First-principles data

alpha-quartz silica, B_Si-As_Si, charge -1, spin 1/2, about C1 symmetry, nucleus: O with 1 Si at 1.61 Å and 1 As at 1.76 Å, 1.76 Å from the atom with the most spin by PBEsol on HSE06 geometries (remark: this charge is never the stable one) → isotropic ¹⁷O hyperfine coupling a -24.6 MHz, axial ¹⁷O hyperfine coupling b (A∥ = a + 2b) -5.32 MHz, quadrupole coupling eQVzz/h of ¹⁷O -7.35 MHz, net spin on the atom (in its Voronoi cell) 0.031 electrons